near-interface W_Ga in an a-SiO2/a-InGaZnO4 stack, z = 6.1 Å into amorphous InGaZnO4, with z = 0 at interface 1 by TASK (remark: one site in one model; the glass itself may hold the carrier; includes a wider rearrangement of the stack; an unsure charge correction; the same calculation in HSE06 missed its lab check) => Fermi level above the amorphous InGaZnO4 VBM at which charge states +3 and +2 have equal formation energy 2.10 eV
an O vacancy with added SH near the interface of amorphous Al2O3 on amorphous InGaZnO4, 0.2 Å into the amorphous InGaZnO4 from interface 1 by HISS (remark: one site in one model; the passivant doesn't stay bonded at the defect; the same calculation in HSE06 missed its lab check) => Fermi level above the amorphous InGaZnO4 VBM at which charge states +4 and +3 have equal formation energy 1.18 eV, Fermi level above the amorphous InGaZnO4 VBM at which charge states +3 and +1 have equal formation energy 2.46 eV